First-principles data

Calculations on SnGe₄Si (P1, no. 1) with DFT-PBEsol yield a density of states within about 0.4 eV of the Fermi level of 0.062 states/eV per atom.
With DFT-PBEsol, we obtain for IrGe₄ (P3₁21, no. 152) a density of states within about 0.4 eV of the Fermi level of 0.248 states/eV per atom.
With DFT-r2SCAN, we obtain for a neutral aluminum-on-manganese antisite defect (Al_Mn) (next to 6 Al, 2 Ga and 4 Mn) in Mn₄GaAl₃ (Pmmm, no. 47) (32 atoms/cell) a density of states within about 0.4 eV of the Fermi level of 0.502 states/eV per atom, a spin polarisation near the Fermi level of -30.60 %, a net spin moment of the cell of 40.62 μB and a largest spin moment on one atom of 3.010 μB.
Calculations on tungsten on the zirconium site (W_Zr) in MAX-phase Zr₂InN (25% W doping) with DFT-PBEsol yield a density of states within about 0.4 eV of the Fermi level of 0.469 states/eV per atom.
With DFT-PBEsol, we obtain for the neutral niobium vacancy (V_Nb) (next to 2 Ge and 8 Si) in Nb₂W₂Ge₃Si₅ (Pmm2, no. 25) (24 atoms/cell) a density of states within about 0.4 eV of the Fermi level of 0.311 states/eV per atom.
With HSEsol, we obtain for CoAg (P-3m1, no. 164) a density of states within about 0.4 eV of the Fermi level of 0.326 states/eV per atom, a spin polarisation near the Fermi level of -30.68 % and a largest spin moment on one atom of 2.244 μB.
Calculations on Fe₁₁Co₂Pt₂Ni (Pmm2, no. 25) with DFT-r2SCAN yield a density of states within about 0.4 eV of the Fermi level of 0.627 states/eV per atom, a spin polarisation near the Fermi level of -56.91 % and a largest spin moment on one atom of 3.147 μB.
With DFT (LDA), we obtain for the neutral carbon vacancy (V_C) (site 1 of 2) in Zr₅C₄N (C2/m, no. 12) (30 atoms/cell) a density of states within about 0.4 eV of the Fermi level of 0.239 states/eV per atom.
With DFT-r2SCAN, we obtain for palladium on the magnesium site (Pd_Mg) in spinel Mg₂VO₄ (substitution level 1/16) (remark: doubtful: the run may have ended in a false, metastable or unconverged electronic or spin state) a density of states within about 0.4 eV of the Fermi level of 0.241 states/eV per atom.
Calculations on Mg7In2Ga (P3m1) with DFT-PBEsol yield a density of states within about 0.4 eV of the Fermi level of 0.364 states/eV per atom.
Calculations on Ca₂RhNi₃Sb₄ (C222, no. 21) with DFT-PBEsol yield a density of states within about 0.4 eV of the Fermi level of 0.599 states/eV per atom.
With DFT-r2SCAN, we obtain for Ge substituting for As in Sc2AsO (R-3m) (1 in 7) a density of states within about 0.4 eV of the Fermi level of 0.369 states/eV per atom.
Calculations on the neutral gallium vacancy (V_Ga) (site 1 of 3) in Y₂IrNi₃Ga₄ (P-4m2, no. 115) (30 atoms/cell) with DFT-PBEsol yield a density of states within about 0.4 eV of the Fermi level of 0.593 states/eV per atom.
With DFT-PBEsol, we obtain for ZrVO₄ (P2/c, no. 13) a density of states within about 0.4 eV of the Fermi level of 0.342 states/eV per atom, a spin polarisation near the Fermi level of 95.03 % and a largest spin moment on one atom of 0.792 μB.
Calculations on silver on the palladium site (Ag_Pd) in B2 ScPd (6.25% Ag doping) with EV93 yield a density of states within about 0.4 eV of the Fermi level of 0.738 states/eV per atom.
With DFT-HSE06, we obtain for CdMo₁₁Ir₄ (Immm, no. 71) (small pair separation) a density of states within about 0.4 eV of the Fermi level of 0.777 states/eV per atom.